Calculated properties

| compound | symmetry | functional | calculated conduction band minimum relative to the small hole polaron level, with any spin-orbit correction to Eg [eV] |
|---|---|---|---|
| K3Ge(OH)S3·H2O | No. 2 | derived from HSE06, and from the study of self-trapping (r2SCAN+rVV10, with the carrier's self-interaction removed), with any spin-orbit correction | 2.70 |
| clinopyroxene CaZnGe2O6 | No. 15 | derived from HSE06, and from the study of self-trapping (r2SCAN, with the carrier's self-interaction removed), with any spin-orbit correction | 3.33 |